According to r2SCAN, NaSnSb (P63mc) has a formation energy from the elements of -0.32 eV/atom.
According to r2SCAN, Cu2PdBr6 (P-3) has a formation energy from the elements of -0.38 eV/atom.
At the PBE level, hexagonal samaria (P-3m1) shows a formation energy from the elements of -3.37 eV/atom. In experiments on Sm2O3 (phase not stated), the formation enthalpy is -1823 kJ/mol (298 K).
According to r2SCAN+rVV10, RbFeN (P4/nmm) has a formation energy from the elements of -0.09 eV/atom.